r²SCAN predicts that Ca2Cu3In intermetallic (space group Fmmm) has a Re ε_r at 633 nm wavelength of -10 and an imaginary relative permittivity (2nk) at 633 nm of 6.7.
r²SCAN predicts that yttrium zirconium germanide (YZrGe) (space group P4/nmm) has a Re ε_r at 633 nm wavelength of 8.9 and an imaginary relative permittivity (2nk) at 633 nm of 16.
r²SCAN+rVV10 predicts that Y4Bi2AsSe (space group P2/m) has a Re ε_r at 633 nm wavelength of 8.1 and an imaginary relative permittivity (2nk) at 633 nm of 8.8.
r²SCAN predicts that Sc5RhIn4 intermetallic (space group P4/mmm) has a Re ε_r at 633 nm wavelength of 2.8 and an imaginary relative permittivity (2nk) at 633 nm of 16.